| crystal | system | method | remark | result |
|---|---|---|---|---|
| amorphous Ga2O3 | Ga atom (bonded to 4 O; 3.72 Å from the defect) at interstitial H (charge -1; as a hydroxyl; nearest metals Ga at 2.4 Å, Ga at 2.4 Å, Ga at 2.9 Å, Ga at 3.3 Å and Ga at 3.4 Å) | r2SCAN | such values missed their lab check; a learned potential made the glass; metals trap two of the electrons; includes a lasting rearrangement of the glass | ⁷¹Ga quadrupolar coupling constant C_Q 25.7 MHz; η (EFG) 0.11 |
| amorphous In-Ga-Zn-O (In:Ga:Zn = 1:4:1) | Ga atom (bonded to 5 O; 2.87 Å from the defect) at interstitial H (charge -1; as H on metal; nearest metals Zn at 1.8 Å, In at 1.9 Å, Ga at 2.9 Å, Zn at 2.9 Å and In at 3.1 Å) | HSE06 on r2SCAN geometries | such values missed their lab check; a learned potential made the glass; usually not the lowest form at this charge | ⁷¹Ga quadrupolar coupling constant C_Q 22.4 MHz |
| amorphous InGaZnO4 of low density (5.24 g/cm³) | Ga atom (bonded to 4 O; 3.86 Å from the defect) at an O vacancy (charge 0; the missing O was bonded to 2 Ga and 1 Zn; nearest metals Ga at 1.3 Å, Ga at 1.5 Å, Zn at 3.1 Å, Ga at 3.9 Å and In at 3.9 Å) | r2SCAN | such values missed their lab check; a learned potential made the glass | ⁷¹Ga quadrupolar coupling constant C_Q -7.7 MHz; η (EFG) 0.66 |
| gallium zinc oxide (amorphous, 1 Ga per 2 Zn) | Ga atom (bonded to 4 O; 3.79 Å from the defect) at interstitial H (charge -1; as H on metal; nearest metals Ga at 1.5 Å, Ga at 2.6 Å, Zn at 2.9 Å, Zn at 3.0 Å and Ga at 3.1 Å) | r2SCAN | such values missed their lab check; a learned potential made the glass; usually not the lowest form at this charge; includes a lasting rearrangement of the glass | ⁷¹Ga quadrupolar coupling constant C_Q 12.1 MHz; η (EFG) 0.76 |
| amorphous In-Ga-Zn-O (In:Ga:Zn = 1:3:2) | Ga atom (bonded to 4 O; 2.83 Å from the defect) at an O vacancy (charge 0; the missing O was bonded to 1 In and 2 Ga; nearest metals Ga at 1.8 Å, In at 1.8 Å, Ga at 2.8 Å, Ga at 3.3 Å and Zn at 3.3 Å) | LAK on r2SCAN geometries | such values missed their lab check; a learned potential made the glass | ⁷¹Ga quadrupolar coupling constant C_Q -13.3 MHz |
| amorphous In-Ga-Zn-O (In:Ga:Zn = 3:2:1) | Ga atom (bonded to 5 O; 3.81 Å from the defect) at an O vacancy holding one H (charge -1; as H on metal; the missing O was bonded to 2 In, 1 Ga and 1 Zn; nearest metals Zn at 1.8 Å, Ga at 2.0 Å, In at 2.2 Å, In at 2.6 Å and In at 3.3 Å) | r2SCAN | such values missed their lab check; a learned potential made the glass; it may ionize in a larger cell; metals trap two of the electrons, and in HSE06 such forms are almost never as stable as charge +1; includes a lasting rearrangement of the glass | ⁷¹Ga quadrupolar coupling constant C_Q -18.0 MHz; η (EFG) 0.73 |
| amorphous In-Ga-Zn-O (In:Ga:Zn = 2:1:2) | Ga atom (bonded to 4 O; 3.57 Å from the defect) (the higher in coupling of 2 such) at an O vacancy (charge 0; the missing O was bonded to 2 In and 1 Zn; nearest metals In at 1.7 Å, In at 1.9 Å, Zn at 2.0 Å, Zn at 2.9 Å and Ga at 3.6 Å) | LAK on r2SCAN geometries | such values missed their lab check; a learned potential made the glass | ⁷¹Ga quadrupolar coupling constant C_Q 20.6 MHz |
| gallium zinc oxide (amorphous, 5 Ga per 1 Zn) | Ga atom (bonded to 5 O at 1.89 to 2.18 Å), melt-quench model no. 5, without defects | r2SCAN | such values missed their lab check; a learned potential made the glass | ⁷¹Ga quadrupolar coupling constant C_Q 12.7 MHz; η (EFG) 0.52 |
| amorphous In-Ga oxide (In:Ga = 1:5) | Ga atom (neighbours O at 1.79, 1.85 and 2.00 Å; H at 1.52 Å; nearest metal Ga at 3.18 Å; 1.52 Å from the defect) at an O vacancy holding one H (charge -1; as H on metal; the missing O was bonded to 1 In and 2 Ga; nearest metals Ga at 1.8 Å, In at 2.1 Å, Ga at 2.1 Å, Ga at 3.4 Å and Ga at 3.6 Å) | HSE06 on r2SCAN geometries | such values missed their lab check; a learned potential made the glass; metals trap two of the electrons, and in HSE06 such forms are almost never as stable as charge +1 | ⁷¹Ga quadrupolar coupling constant C_Q 38.9 MHz; η (EFG) 0.86 |
| indium gallium oxide (amorphous, 3 In per 1 Ga) | Ga atom (bonded to 4 O; 3.24 Å from the defect) at interstitial H (charge -1; as H on metal; nearest metals Ga at 1.6 Å, Ga at 2.9 Å, In at 2.9 Å, In at 3.0 Å and Ga at 3.2 Å) | r2SCAN | such values missed their lab check; a learned potential made the glass; usually not the lowest form at this charge | ⁷¹Ga quadrupolar coupling constant C_Q 11.7 MHz; η (EFG) 0.65 |
| amorphous In-Ga-Zn-O (In:Ga:Zn = 2:3:1) | Ga atom (bonded to 4 O; to 5 O without the defect; 3.93 Å from the defect) at interstitial H (charge -1; as H on metal; nearest metals In at 1.8 Å, Zn at 1.9 Å, Ga at 2.3 Å, In at 2.6 Å and In at 3.5 Å) | LAK on r2SCAN geometries | such values missed their lab check; a learned potential made the glass; usually not the lowest form at this charge; includes a lasting rearrangement of the glass | ⁷¹Ga quadrupolar coupling constant C_Q 20.2 MHz |
| indium gallium oxide (amorphous, 2 In per 1 Ga) | Ga atom (neighbours O at 1.83, 1.86 and 1.91 Å; H at 1.53 Å; nearest metal In at 3.01 Å; 1.53 Å from the defect) at an O vacancy holding two H (charge 0; as two H on metals; the missing O was bonded to 2 In and 2 Ga; nearest metals In at 1.9 Å, Ga at 2.1 Å, In at 2.1 Å, Ga at 2.9 Å and Ga at 3.4 Å) | HSE06 on r2SCAN geometries | such values missed their lab check; a learned potential made the glass; includes a lasting rearrangement of the glass | ⁷¹Ga quadrupolar coupling constant C_Q 24.0 MHz; η (EFG) 0.59 |
| indium gallium oxide (amorphous, 1 In per 2 Ga) | Ga atom (bonded to 4 O; 2.96 Å from the defect) at interstitial H (charge -1; as a hydroxyl; nearest metals Ga at 2.3 Å, Ga at 2.4 Å, Ga at 2.6 Å, Ga at 3.0 Å and In at 3.3 Å) | LAK on r2SCAN geometries | such values missed their lab check; a learned potential made the glass; metals trap two of the electrons, and in HSE06 such forms are almost never as stable as charge +1 | ⁷¹Ga quadrupolar coupling constant C_Q -11.9 MHz |
| gallium zinc oxide (amorphous, 1 Ga per 1 Zn) | Ga atom (bonded to 5 O; 2.83 Å from the defect) at an O vacancy with one H 4.0 Å away (charge -1; as H on metal; the missing O was bonded to 2 Ga and 2 Zn; the metals nearest to the vacant site are Ga at 1.3 Å, Zn at 1.8 Å, Zn at 2.1 Å, Zn at 3.2 Å and Zn at 3.4 Å) | r2SCAN | such values missed their lab check; a learned potential made the glass; metals trap two of the electrons | ⁷¹Ga quadrupolar coupling constant C_Q -21.6 MHz; η (EFG) 0.30 |
| gallium zinc oxide (amorphous, 2 Ga per 1 Zn) | Ga atom (bonded to 4 O; 2.45 Å from the defect) at interstitial H (charge -1; as a hydroxyl; nearest metals Ga at 2.4 Å, Zn at 2.6 Å, Zn at 2.7 Å, Zn at 3.1 Å and Ga at 3.2 Å) | LAK on r2SCAN geometries | such values missed their lab check; a learned potential made the glass; metals trap two of the electrons; the sign means little, as η is near 1 | ⁷¹Ga quadrupolar coupling constant C_Q 16.7 MHz |
| amorphous In-Ga-Zn-O (In:Ga:Zn = 2:1:1) | Ga atom (bonded to 5 O; 2.96 Å from the defect) at interstitial H (charge -1; as H on metal; nearest metals Ga at 1.6 Å, In at 2.6 Å, Ga at 2.7 Å, Zn at 2.7 Å and Ga at 2.8 Å) | LAK on r2SCAN geometries | such values missed their lab check; a learned potential made the glass; usually not the lowest form at this charge; the sign means little, as η is near 1 | ⁷¹Ga quadrupolar coupling constant C_Q -9.2 MHz |
| amorphous In-Ga-Zn-O (In:Ga:Zn = 1:2:1) | Ga atom (bonded to 4 O; 3.11 Å from the defect) at interstitial H (charge -1; as a hydroxyl; nearest metals Zn at 2.3 Å, Zn at 2.4 Å, Ga at 2.6 Å, Zn at 2.8 Å and Ga at 3.1 Å) | LAK on r2SCAN geometries | such values missed their lab check; a learned potential made the glass; metals trap two of the electrons, and in HSE06 such forms are almost never as stable as charge +1; the sign means little, as η is near 1 | ⁷¹Ga quadrupolar coupling constant C_Q 11.2 MHz |
| amorphous In-Ga-Zn-O (In:Ga:Zn = 5:1:3) | Ga atom (neighbours O at 1.84, 1.89, 1.93 and 2.20 Å; H at 1.63 Å; nearest metal Zn at 2.89 Å; 1.63 Å from the defect) at an O vacancy holding two H (charge 0; as two H on metals; the missing O was bonded to 2 In, 1 Ga and 1 Zn; nearest metals Zn at 2.1 Å, Ga at 2.1 Å, In at 2.2 Å, In at 2.3 Å and In at 3.4 Å) | LAK on r2SCAN geometries | such values missed their lab check; a learned potential made the glass | ⁷¹Ga quadrupolar coupling constant C_Q 11.3 MHz; η (EFG) 0.42 |
| indium gallium oxide (amorphous, 1 In per 1 Ga) | Ga atom (bonded to 4 O at 1.84 to 1.89 Å), melt-quench model no. 6, without defects | HSE06 on r2SCAN geometries | such values missed their lab check; a learned potential made the glass | ⁷¹Ga quadrupolar coupling constant C_Q 18.0 MHz |
| amorphous In-Ga-Zn-O (In:Ga:Zn = 1:3:6) | Ga atom (with a share of the trapped electrons; neighbours O at 1.86, 1.88 and 1.90 Å; nearest metal Zn at 2.45 Å; 1.64 Å from the defect) at an O vacancy (charge 0; the missing O was bonded to 1 Ga and 3 Zn; nearest metals Zn at 1.5 Å, Ga at 1.6 Å, Zn at 2.0 Å, Zn at 2.7 Å and Zn at 3.5 Å) | LAK on r2SCAN geometries | such values missed their lab check; a learned potential made the glass | ⁷¹Ga quadrupolar coupling constant C_Q 14.9 MHz; η (EFG) 0.43 |
| amorphous In-Ga-Zn-O (In:Ga:Zn = 4:1:1) | Ga atom (bonded to 4 O at 1.82 to 1.87 Å) (the 2nd highest in coupling of 3 such), melt-quench model no. 5, without defects | r2SCAN | such values missed their lab check; a learned potential made the glass | ⁷¹Ga quadrupolar coupling constant C_Q 6.5 MHz; η (EFG) 0.73 |